OFR2 gives TaNbSn$_{3}$S$_{7}$Se$_{3}$ in #8 (remark: doubtful: it includes the strain energy of another functional's geometry) a mixing enthalpy with respect to Cm Nb$_{2}$Sn$_{3}$S$_{7}$Se$_{3}$ and Cm Ta$_{2}$Sn$_{3}$S$_{7}$Se$_{3}$ of -1.018 meV atom⁻¹.